Calculated properties

compound, space group, theory, mean distance from the Ba site to its 13 nearest neighbours [Å]
BaPdGa, P21/c, r2SCAN, 3.652